First-principles data

[r2SCAN+rVV10] hexagonal La2O3(0001) + 3.3 HCl/nm² (adsorbed on the bare surface), lateral cell area of 1.20 nm² (remark: a rebuilt layer, which a real surface needn't reach; from a provisional projection): mean ICOHP per H-O bond, added H with 1 O neighbors = -9.38 eV, avg. H-O bond order from ICOBI, added H on 1 O = 0.82
[r²SCAN] Ni3Si in Pm-3m, Cu_{i} defect (remark: not checked against measurements; it pushes an atom of Ni off its site): dissolution energy of Cu, referenced to bulk Cu = 4.06 eV
[HSE] O interstitial in an amorphous In-Zn mixed oxide (In:Zn = 5:1 by moles of metal), site mean, E_F set to the CBM, μ = ½E(O2) (remark: a learned potential made the glass; not checked against measurements, and a related check on crystals missed): ΔE_f (charge -2) = -0.24 eV
[RPBE on rescaled rev-vdW-DF2 geometries] Si-terminated PtSi(011) with subsurface interstitial O, in the b < a < c setting, O surface density 1.3 atoms/nm², most stable site in the first 2.37 Å below the surface (remark: the same calculation in rev-vdW-DF2 missed its lab check on pure metals; metastable, as a structure with a displaced host atom lies lower): E_abs (O reference: H2O(g) − H2(g), exothermic if < 0) = 1.56 eV
[r2SCAN+rVV10] pristine am-Al2O3 surface, Ti atom (bonded to 4 Cl, and to 2 O of the surface) of intact adsorbed TiCl4, surface coverage 0.90 nm⁻² (remark: one small patch, and a learned potential made the glass; at best metastable, as a reacted form is lower): smallest bonded Ti–Cl distance = 2.23 angstrom, distance from Ti to its farthest bonded Cl neighbor = 2.52 angstrom, length of the shortest bond from titanium to surface oxygen = 1.98 angstrom, Ti-O bond length to surface (max) = 2.04 angstrom, vertical distance above the highest heavy atom of the adsorbate-free surface = 1.4 angstrom
[RPBE on rescaled rev-vdW-DF2 geometries] S_Si in ScSi(010) (Sc-terminated, site depth 5.4 Å), axes c < a < b (remark: the same calculation in rev-vdW-DF2 missed its lab check on pure metals; run without spin, though it may be magnetic): energy to replace one silicon atom with sulfur, using gaseous H2S minus H2 as the source and solid silicon as the sink = 0.05 eV
[r2SCAN-D4//ωB97X-D3(BJ)] WO(NH2)2F2 + NH3 → WO(NH2)3F + HF (gas-phase protonolysis) (remark: the same calculation in ωB97M-V missed its lab check on transition metals' reaction enthalpies): enthalpy change of the reaction at 298 K = 53.3 kJ/mol
[RPBE] adsorbed molybdenum cluster of 4 atoms on clean IrO2(110), putative global minimum, unreacted with the surface (remark: the same calculation in r2SCAN+rVV10 missed its lab check; may include a change of the surface itself; rests on an intact structure that is metastable against reacting with the surface; the thin slab distorts): binding energy per atom relative to isolated adatoms (positive = bound) = 0.52 eV, detachment energy of one atom to an isolated adatom = 0.81 eV, formation energy per atom relative to the bulk metal = 0.81 eV, binding energy per atom relative to free atoms (positive = bound) = 4.84 eV, fragmentation energy into adsorbed clusters of 2 and 2 atoms = 0.20 eV
[rev-vdW-DF2] surface reaction CH3CH2OH* → CH2CH2OH* + H* over Rh(111) in the presence of 1.9 adsorbed acac groups per nm², 1.57 nm² cell, acac: acetylacetonate (remark: not checked against measurements): energy of reaction with all species adsorbed separately = -0.01 eV
[HSE06 on r2SCAN geometries] a-InGaZnO (In:Ga:Zn = 1:3:2), O atom (bonded to 1 In, 1 Ga and 1 Zn at 1.83 to 2.24 Å), sample 8, generated by quenching, no defect introduced (remark: such values missed their lab check; a learned potential made the glass): ¹⁷O quadrupolar coupling constant C_Q = -5.35 MHz
[PBEsol on HSE06 geometries] cubic Y2O3 in Ia-3, F on O's site next to F on O's site, charge +1, spin 1/2, about C1 symmetry, nucleus: Y with 5 O at 2.21 to 2.35 Å and 1 F at 2.49 Å, 4.07 Å from the atom with the most spin, mean of 2 alike (remark: this charge is never the stable one): atomic spin population (Voronoi partitioning) = 0.121 electrons
[rev-vdW-DF2] hydroxylated wurtzite ZnO(0001), with 5.6 bridging OH per nm², ordered monolayer of the aminosilane C10H17NSi (O-H* + R-SiMe2(NMe2) → O-SiMe2R* + HNMe2, R = phenyl), 2.77 molecules per square nanometre, with 2 in the computational cell (remark: this kind of calculation missed its lab check; the polar slab has an unscreened field; such changes were mostly too negative; includes a rearrangement of the surface): surface-dipole contribution to the work function change on coating (vacuum-level step, no band bending) = 1.18 eV
[HSE06-D3(BJ)//r2SCAN+rVV10] a-SiO2 surface at a coverage of 4.1 F nm⁻², etch step (*O)SiF3 + COF2(g) → *OCOF + SiF4(g) (COF2 breaking the last Si-O back bond; once the site has reacted with 2 HF), at the Si atom initially coordinated to three F at 1.56, 1.57 and 1.57 Å and one O at 1.60 Å, breaking the 1.60 Å bond, 1.45 nm² supercell (remark: r2SCAN+rVV10 missed its lab check on barriers; one patch of a glass that a learned potential made; one site of one small amorphous model; the surface is metastable, as it has a lower form): activation energy E_a with respect to the adsorbed reactant state = 2.60 eV, relative TS energy (separated reactants = 0) = 2.29 eV, backward activation energy E_a,b (adsorbed products as reference) = 2.45 eV
[binary-encounter-Bethe (BEB) theory on G0W0 levels//ωB97X-D3(BJ)] gaseous CClBr3, name: tribromochloromethane (remark: this method missed its lab check): peak value of the total electron ionisation cross-section Q_ion = 17.8 Å²
[a collision-limit estimate on ωB97M(2)//PBE0-D3(BJ)] gas-phase reaction Ni(PF3)4 → Ni(PF3)3 + PF3 (remark: not checked against measurements): upper-bound log10 k(p→∞) at 200 °C, with k in s⁻¹ = -0.4, upper-bound log10 k(p→∞) at 300 °C, with k in s⁻¹ = 3.2, upper-bound log10 k(p→∞) at 400 °C, with k in s⁻¹ = 5.8
[RPBE//r2SCAN+rVV10] CoCl2(10-14) with an extra CoCl2 formula unit, reaction Co* + Cl* + HCOOH(g) → Co(HCOO)* + HCl(g) at the added Co atom (originally bonded to 4 Cl), lateral cell area of 1.49 nm² (remark: not checked against measurements; its electronic state is in doubt): reaction energy for uptake of the ligand = 0.11 eV
[r2SCAN+rVV10] hydroxylated m-ZrO2(-111) at a bridging OH coverage of 4.5 nm⁻², N atom (in C4H13HfN2O; bonded to 2 C and Hf) of the adsorbed product of the step O-Hf(NMe2)3* + H2O → O-Hf(NMe2)2(OH)* + HNMe2 (earlier: Hf(NMe2)4 binds at O-H and loses NMe2 as HNMe2), surface coverage 0.75 nm⁻² (remark: the product may have lower forms): length of the N–C bond = 1.45 angstrom, length of the N–Hf bond = 2.06 angstrom, vertical distance above the highest heavy atom of the adsorbate-free surface = 3.2 angstrom
[HSE06 on r2SCAN+rVV10 geometries] sphalerite-structure ZnS:Cd (16.7 at.% of cations), σ = 0, single SQS configuration, Zn40Cd8S48 (remark: not checked against measurements): relative energy (wurtzite phase = 0) = -2.1 meV per formula unit
[PW6B95-D3(BJ)//ωB97X-D3(BJ)] product complex of the gas-phase protolysis NbCp(CO)4 + CH3OH → Nb(CH3O)(CO)4 + CpH, 2S+1 = 1 (remark: not checked against measurements): enthalpy change from the free reactants at 298 K = 102.4 kJ/mol
[ωB97M-V//ωB97X-D3(BJ)] the gas-phase dissociation SeMe(OtBu) → Se(OtBu) + CH3 (remark: not checked against measurements): dissociation energy at 0 K = 2.50 eV
[HSE] 4H-SiC in P63mc, B_{C}-Ge_{Si} complex, 4H polytype, charge +1, spin 1, on the hexagonal site of Si and the quasi-cubic site of C, about C1 symmetry, nucleus: C with 4 Si at 1.89 to 1.90 Å, 3.04 Å from the atom with the most spin (remark: the ground state is unsure): isotropic HFCC for ¹³C = 7.45 MHz, dipolar ¹³C hyperfine coupling constant T (A∥ = a_iso + 2T) = 5.67 MHz, atomic spin population (Voronoi partitioning) = 0.115 electrons, s-projected spin magnetization within the atom's PAW sphere = 0.004 electrons, atomic p spin population ρ_p (PAW sphere) = 0.071 electrons
[rev-vdW-DF2] an adatom of Ti on free-standing monolayer WS2 (2H) under 2% biaxial compression (remark: the same atoms are lower as another defect; not checked against measurements): binding energy of the free neutral atom to the sheet (positive if bound) = 2.19 eV
[r²SCAN] Si, N_{i}-O_{i} complex, total spin moment of 0 μB in the +1 charge state and 1 μB in the 0 charge state (remark: one charge is never the lowest (negative U)): ΔQ (+1/0) = 4.65 amu^½ Å, maximum atomic displacement between charge states +1 and 0 = 0.78 angstrom
[r2SCAN+rVV10//rev-vdW-DF2] the reaction Ru(acac)2(CO)2* + H* → Ru(acac)(CO)2* + Hacac* on Ru(10-15) precovered with 8.9 H per nm², 1.69 nm² cell, Hacac: acetylacetone (enol), acac: acetylacetonate (remark: the same calculation in rev-vdW-DF2 missed its lab check on clean surfaces' barriers; the clean surface was searched harder than the layer; DFT didn't follow the whole path; it binds differently on the clean surface; the clean surface's cell may differ in width; the clean surface's value is doubtful): transition-state energy relative to that on the clean surface, both referenced to the gas phase = 1.56 eV